Simulation summary

compound	system	method	remark	result
the reaction NH3* + O* → NH2* + OH* on Ru(0001) precovered with 11.8 O per nm²	1.02 nm² cell	optB88-vdW//rev-vdW-DF2	not checked against measurements	reaction energy (each species adsorbed separately) 0.93 eV
silicon (100)-(2×1) with a single hydrogen on each dimer atom	etch step (*Si)SiCl3 + Cl(g) → *Si• + SiCl4(g) (Cl• breaking the last Si-Si back bond; once the site has reacted with 2 HCl), A = 1.18 nm² per surface cell	rev-vdW-DF2//r²SCAN+rVV10	not checked against measurements; its electronic state is in doubt; without the halogen atom's spin-orbit coupling	reaction energy (from the separated reactants to the adsorbed products, before desorption) -2.53 eV
the reaction Mo(N(CH3)2)4* + O* → Mo(CH3NCH2)(N(CH3)2)3* + OH* on Mo(111)	-	r²SCAN+rVV10//rev-vdW-DF2	this method puts whole depositions too far uphill	reaction energy (each species adsorbed separately) -0.58 eV
bare TiSi2 (C54) (001)	reaction C2H3O2* → C2H3O* + O* at a full inhibitor layer of acetic acid (bound by AcOH → C2H3O2* + H*; 3.2 per nm²), slab cell with a surface area of 1.57 nm²	r²SCAN+rVV10	this method missed its lab check on layers' densities and losses; the products may lie far above their lowest places; the slab has a lower form	reaction energy (to the adsorbed products) 0.14 eV
the reaction Mo(OH)Cl2* → Mo(OH)Cl* + Cl* on Mo/N-terminated β-Mo2N(001)	-	RPBE//rev-vdW-DF2	this method puts whole depositions too far uphill	reaction energy (each species adsorbed separately) -0.18 eV
bare W(110)	reaction [C2H6N]* + Hf(OiPr)4 → OiPr* + [C2H6N]Hf(OiPr)3 (Hf(OiPr)4 = tetraisopropoxohafnium) at a full inhibitor layer of bis(dimethylamino)dimethylsilane (bound by SiMe2(NMe2)2 → SiC4H12N* + C2H6N*; 1.3 per nm²), 1.48 nm² cell	r²SCAN+rVV10	not checked against measurements	reaction energy (from the separated reactants to the separated products) 0.57 eV
CH2CH* dissociation into CH2* and CH* on Pt(111)	-	optB88-vdW//rev-vdW-DF2	not checked against measurements	reaction energy (each species adsorbed separately) -0.01 eV
methyl-functionalized amorphous SiO2 (model of SiOCH) with 2.8 Si-CH3/nm² and 1.4 OH/nm²	reaction O-H* + HfCp2Cl2 → O-Hf(C5H5)2Cl* + HCl (HfCp2Cl2 = dichlorobis(cyclopentadienyl)hafnium), slab cell with a surface area of 1.45 nm²	optB88-vdW//r²SCAN+rVV10	not checked against measurements; one patch of a glass that a learned potential made; the slab may have a lower form	reaction energy (from the separated reactants to the adsorbed products) -0.81 eV; reaction energy (from the separated reactants to the separated products) -0.31 eV; reaction energy (from the separated reactants to the separated products, with the surface annealed) -0.49 eV; desorption energy of the gaseous product 0.50 eV
Ni(CO)(a) → Ni(a) + CO(a) on the NiAl(110) surface terminated by both Al and Ni	-	optB88-vdW//rev-vdW-DF2	this method puts whole depositions too far uphill	reaction energy (each species adsorbed separately) 0.48 eV
reaction cyclo[C(CF3)CHC(CF3)OSiO]* → SiOC(CF3)(CHC(CF3)(O))* on Rh(111)	-	optB88-vdW//rev-vdW-DF2	not checked against measurements	reaction energy (each species adsorbed separately) 0.13 eV
Ti(0001) with 3.4×10¹⁴ Cl/cm² on its terrace	etch step *TiCl + *Cl → TiCl2(g) (the Ti is an adatom, and takes Cl from the terrace), A = 1.19 nm² per surface cell	rev-vdW-DF2//r²SCAN+rVV10	not checked against measurements; its electronic state is in doubt; r2SCAN+rVV10's magnetism here may be an artefact	reaction energy (to the adsorbed products, before desorption) 0.09 eV; reaction energy (to the adsorbed product in its lowest form found) -0.13 eV
reaction Cu(acac)* → Cu* + acac* on Cu(111)	acac: acetylacetonate	r²SCAN+rVV10//rev-vdW-DF2	this method puts whole depositions too far uphill	reaction energy (each species adsorbed separately) 0.52 eV